Calculations on the band of the scissor of CH2 bonded to C and N (mixed with the antisymmetric deformation of CH3 bonded to C; 2 modes per cell) at the reacting site after the step O-SiMe3* + SiH2(NEt2)2 → O-SiH2(NEt2)* + SiMe3(NEt2) (earlier: SiMe3(NMe2) binds at O-H and loses NMe2 as HNMe2) on hydroxylated α-cristobalite SiO₂(101) (single silanols, 4.9 OH/nm²) (1.6 nm² surface cell) with r2SCAN+rVV10 (remark: the product may have lower forms) yield a share of the named motion in the band of 51 %.